Calculated properties

Compound; Space group; System; Method; Remark; Result
La5Ni2Al3; Cmcm; r2SCAN-optimized geometry with lattice parameters b < c < a; PBEsol + Boltzmann transport with a constant mean free path; "the same calculation in r2SCAN missed its lab check; the mean Hall coefficient's sign depends on the scattering that is assumed"; "low-field Hall coefficient R_0 for H ∥ a at T = 295 K 1.09 ×10⁻¹⁰ m³/C; weak-field ordinary Hall coefficient at 295 K with the magnetic field along the b axis -0.577 ×10⁻¹⁰ m³/C; ordinary weak-field Hall coefficient at 295 K with the field along the c axis (negative for electron-like carriers) 3.45 ×10⁻¹⁰ m³/C; ordinary ⟨R_H⟩ (295 K, B → 0, orientation average) 1.32 ×10⁻¹⁰ m³/C"
gas-phase reaction CoCp(CO)(py) → CoCp(py) + CO; -; py: pyridine; PBE0-D3(BJ); "this method missed its lab check; a ground state's spin is unsure"; "enthalpy of bond dissociation at 298 K 118.1 kJ/mol; entropy change of the reaction at 298 K and 1 bar 138 J/(mol K)"
first transition state in the aqueous cleavage of the Si-O bond of Si(CH3)3-OSiH3 (a cluster model of a low-k organosilicate) by HF; -; "3 further explicit waters, etchant at 1 mol/L, associative path; at this point: Si-F forms and 2 H transfers"; ωB97M-V/SMD//B3LYP-D4; -; "WBI of the Si–O bond to the leaving group 0.49; charge of the central Si in Knizia's intrinsic atomic orbital scheme 1.53 e; leaving O atom charge (IAO) -1.01 e; Wiberg bond order (WBO) of the forming silicon–fluorine bond 0.27"
H2S adsorbed on α-cristobalite SiO2(101) with 4.9 OCH3 per nm²; -; coverage 0.61 per nm², intact; RPA+rSE@PBEsol//r²SCAN+rVV10; "not checked against measurements; distant slab atoms move, so it may depend on the cell's size"; energy of adsorption, negative when adsorption is favorable -0.29 eV
bixbyite In2O3; Ia-3; C on O's site next to W on In's site, charge +1, C1 symmetry, local vibrational mode: the highest of 2, mainly a stretch of W-C; HSE06 at r²SCAN's lattice; its lab check passed, but had no case like this; harmonic wavenumber 1024 cm^-1
aminated monoclinic HfO2(001), with 3.8 bridging NH2 and 3.8 bridging OH per nm²; -; reaction N-H* + SiMe3(NMe2) → N-SiMe3* + HNMe2 (first ligand exchange), 1.06 nm² simulation cell; r²SCAN+rVV10; -; "d(H–N) at the TS (bond formed) 1.04 angstrom; d(Si–N) at the TS (bond formed) 2.52 angstrom; d(N–H) at the TS (bond cleaved) 1.87 angstrom; d(Si–N) at the TS (bond cleaved) 1.90 angstrom; lower bound on the imaginary vibrational wavenumber of the transition state 130 cm^-1"
the gas-phase ligand exchange MoO2(acac)2 + AlH3 → MoH(O)2(acac) + AlH2(acac); -; acac: acetylacetonate; ωB97X-D3(BJ); -; "Δ‡S at 298 K and 1 bar (singlet PES, referenced to separated reactants) -172.1 J/(mol K); ΔZPVE from the separated reactants to the singlet TS 14.8 kJ/mol"
fluorinated bixbyite Y2O3(111), with 3.1 bridging F per nm²; -; etch step *YF2 + *O + HF(g) + H2O(g) → *YF2-F + *O-H + H2O(g) (HF splitting its H-F bond over YF2 and O, with H2O as the proton's relay), in-plane supercell area: 1.94 nm2; rev-vdW-DF2//r²SCAN+rVV10; not checked against measurements; "co-adsorption energy of both molecules before reaction (negative if bound) -1.84 eV; reaction energy from the separated reactants to the separated products -1.47 eV; energy of the separated products relative to the separated reactants, at the most favourable site found -1.53 eV; energy of the adsorbed product state with respect to the separated reactants -2.48 eV; desorption energy of the gaseous reaction product 1.00 eV"
gaseous ZrCpF3; -; name: (cyclopentadienyl)trifluorozirconium; ωB97M-V//ωB97X-D3(BJ); -; E(cation//cation) − E(cation//neutral) -0.52 eV
clean Si(001)-2×1, strained by +1.5% in its plane; -; reaction As (adatom) + Si (top layer) → As (top layer) + Si (adatom) (incorporation of an adatom), 2.44 nm² cell; HSE06-D3(BJ)//r²SCAN+rVV10; not checked against measurements; E_incorp (negative if energetically favourable) -0.33 eV
H_i in a-In-Ga-O (In:Ga = 3:1); -; 180-atom model no. 7; HSE06 + transition-state theory with r²SCAN prefactors; "a learned potential made the glass; the activation energy is too high, to judge by measurements"; "diffusion activation energy of the defect (charge state +1, 100–400 °C) 1.19 eV; log10 of the Arrhenius prefactor of the diffusivity in cm²/s for charge +1 between 100 and 400 °C -1.0"
MoO2Cl2 on Si-terminated tetragonal MoSi2(112) with 16.9 preadsorbed Si atoms/nm²; -; periodic surface cell of 1.24 square nanometres; RPBE//rev-vdW-DF2; "the same calculation in rev-vdW-DF2 missed its lab check on clean surfaces; the surface itself rearranges; the layer rearranges into a lower form than its reference; an adsorbed state may be short-lived; the layer has a lower arrangement that the search missed"; adsorption energy penalty vs. the clean surface (positive = weaker binding) 0.43 eV
non-crystalline In–Ga–Zn oxide with [In]:[Ga]:[Zn] = 1:2:1; -; "In atom (neighbours O at 2.10, 2.10, 2.10, 2.13 and 2.22 Å; nearest metal Ga at 2.99 Å), non-defective cell, melt-quench realization 2"; r²SCAN ΔSCF; "not checked against measurements; a learned potential made the glass"; core-electron binding energy shift ΔCEBE of In 3d from the In mean in the defect-free film 0.16 eV
InGaZnO4 in a low-density amorphous state at 5.53 g/cm³; -; Ga atom (bonded to 4 O at 1.79 to 1.90 Å), non-defective cell, melt-quench realization 8; r²SCAN with semicore states; "such values missed their lab check; a learned potential made the glass"; ⁷¹Ga quadrupole coupling C_Q (eQV_zz/h) -17.0 MHz
pristine W(110); -; "tetrakis(dimethylamido)hafnium adsorbed on a full inhibitor layer of hexanethiol (bound by HexSH → C6H13S* + ½ H2; 6.1 per nm²), less one molecule per cell,, 1.48 nm² slab cell, gas phase at 10 Pa"; transition-state theory on r²SCAN+rVV10; "not checked against measurements; the reference layer relaxed to a lower form; with estimated vibrations"; lg θ_eq for molecular adsorption at 250 °C, with no reactions considered -8.8
AlN (wurtzite), Hf content 6.25% of cation sites, compensating cation vacancies 2.08% of cation sites; -; (0001) monodomain film, in-plane biaxial strain +1%, a single quasi-random Al44Hf3N48 configuration; r2SCAN; not checked against measurements; "e33 1.88 C/m2; e31 -0.50 C/m2; e15 -0.24 C/m2; e31,f -1.17 C/m2"
a 3-atom Sb cluster on monolayer WS2; -; lowest heaped or upright form; r²SCAN+rVV10; the heaped form may be barely stable, or a saddle; "shortest Sb-Sb bond length in the cluster 2.63 angstrom; d_min to surface S 2.59 angstrom; cluster net charge from Bader analysis 0.17 e; net spin magnetisation of the cluster by Hirshfeld partitioning 0.8 Bohr magnetons; adhesion energy relative to the free cluster frozen in its supported geometry (positive = bound) 0.55 eV"
monoclinic ZrO2; -; Li_Zr, M_tot = 0 μ_B at q = -1, M_tot = 1 μ_B at q = -2; HSE06; "one charge is never the lowest (negative U); from an extrapolated curve; such values missed their lab check"; "E(q = -1, R_eq of q = -2) − E(q = -1, R_eq of q = -1) 3.04 eV; E(q = -2, R_eq of q = -1) − E(q = -2, R_eq of q = -2) 3.99 eV"
4H-SiC; P6_3mc; Be_C, at the k site of the C sublattice, magnetization 2 μB (charge state +2) and 3 μB (charge state +1), metastable geometry in charge state +2; r2SCAN; "it has rearranged away from the named sites; one charge is never the lowest (negative U); one vibration describes it poorly; the carrier moves to other atoms on the way, and a lower barrier may exist; the carrier changes its orbital on the way; such barriers missed their lab check, and real ones can be far lower"; "classical barrier for electron capture at charge state +2 (configuration-coordinate diagram) 2.02 eV; Marcus barrier height for electron trapping at the defect with charge +2 0.38 eV"
gaseous MgS; -; name: magnesium monosulfide; ωB97M-V//ωB97X-D3(BJ); -; "E(cation//cation) − E(cation//neutral) -0.09 eV; E(anion//anion) − E(anion//neutral) -0.06 eV"
N-terminated (10-11) surface of epsilon-phase TaN containing one P-on-Ta point defect at a depth of 3.3 Å; -; -; r²SCAN+rVV10 on rescaled rev-vdW-DF2 geometries; the same calculation in rev-vdW-DF2 missed its lab check on pure metals; ΔE_sub (P from PH3(g) − 3/2 H2(g), Ta to Ta(s)) 4.23 eV
porous methylated silica glass (SiCOH) containing two CH3 groups per three Si (modeled by Si27C18O45H54); -; reaction Si-CH3 + HF → Si-F + CH4 of one molecule with one Si-CH3 bond, at the bond giving the lowest saddle point located; PBE0-D3(BJ) on r²SCAN+rVV10 geometries; "barely checked against measurements; the glass is a bond-switching model; probably about 0.2 eV too low, to judge by coupled cluster on molecules"; activation energy relative to the molecule's lowest-energy state next to the bond 1.88 eV
H-covered Si(111); -; "reaction Ge2H6(g) + H* → GeH3* + GeH4(g) (exchange with a surface group; the molecule's Ge atom gives one of its own H atoms to the leaving group, and takes the surface's) at a surface Si atom, 1.15 nm² cell"; r²SCAN+rVV10; the saddle covers only part of the step; "ZPE shift of the forward reaction barrier, from the adsorbed state -0.08 eV; zero-point vibrational energy (ZPVE) correction to the TS energy, relative to the separated reactants -0.06 eV"
B-Ta2O5; -; Ru_Ta, Δμ_i = 0 for all elements, relative to the elemental phases; HSE06; "a hybrid suits this metal reservoir poorly; not checked against measurements"; "formation energy at the VBM for charge state -1 10.14 eV; formation energy at the VBM for charge state -2 13.20 eV; formation energy at the VBM for charge state -3 17.09 eV"